Hf-site Nb paired with an interstitial F atom (Nb_Hf–F_i) in baddeleyite-type HfO2 (charge +1, spin 1/2, about C1 symmetry, nucleus: F with 2 O at 2.09 to 2.34 Å and 3 Hf at 2.23 to 2.42 Å, part of the defect, 2.09 Å from the atom with the most spin) was studied in DD-PBE0 on HSE06 geometries, where its Fermi contact hyperfine constant for ¹⁹F equals 309 MHz, its ¹⁹F axial hyperfine parameter (A∥ − a_iso)/2 equals 182 MHz and its ∫(ρ↑ − ρ↓) dV over the atom's Voronoi cell equals 0.091 electrons.
Within PBEsol on HSE06 geometries, Al on Hf's site next to F on O's site in HfZrO4 (space group Pc) (polar orthorhombic phase, Hf and Zr in alternate (001) planes, charge +1, spin 1/2, on the O site with 2 Hf and 1 Zr at a mean 2.11 Å, about C1 symmetry, nucleus: F with 1 Hf at 2.08 Å and 1 Zr at 2.21 Å, part of the defect, 2.61 Å from the atom with the most spin) (remark: a lower, rearranged state exists; in a test radical the isotropic part was over 25% off the all-electron value) is found to have a Fermi contact hyperfine constant for ¹⁹F of -5.02 MHz and a ¹⁹F axial hyperfine parameter (A∥ − a_iso)/2 of 13.3 MHz.